Cl-transfer step from adsorbed MoOCl3 to the Mo(321) surface, MoOCl3* → MoOCl2* + Cl* by optB88-vdW//rev-vdW-DF2 (remark: the same calculation in rev-vdW-DF2 missed its lab check; it probably has a faster way to split; no saddle, as the path falls straight to the products) => barrier along the proposed path, relative to the adsorbed reactant 0.06 eV
reaction Al(CH3CH(CH2)CH3)I2* → Al(CH3CH(CH2)CH3)I* + I* on Al/Cu-terminated η2-CuAl(001) (axes b < c < a) by r²SCAN+rVV10//rev-vdW-DF2 (remark: the same calculation in rev-vdW-DF2 missed its lab check; no saddle was found on the path) => barrier along the proposed path, relative to the adsorbed reactant 0.49 eV, highest energy on the proposed pathway, relative to the vapour-phase reactant -2.09 eV
reaction Al(EtCp)Cl* → AlCl* + (EtCp)* on Al-terminated NiAl(100) by optB88-vdW//rev-vdW-DF2 (remark: the same calculation in rev-vdW-DF2 missed its lab check; an adsorbate's ring lies on the surface, and has nearly left its metal; the barrier may be far too high, as the path may not begin at the reactant's lowest pose; no saddle, as the path falls straight to the products) => barrier along the proposed path, relative to the adsorbed reactant 0.58 eV
the reaction O3* → O2* + O* on Ir(111) precovered with 1.9 acac per nm², 1.61 nm² cell, acac: acetylacetonate by optB88-vdW//rev-vdW-DF2 (remark: the same calculation in rev-vdW-DF2 missed its lab check on clean surfaces' barriers; an adsorbed state may be short-lived; it may split as it lands; no saddle was found on the path) => barrier along the proposed path, relative to the adsorbed reactant 0.00 eV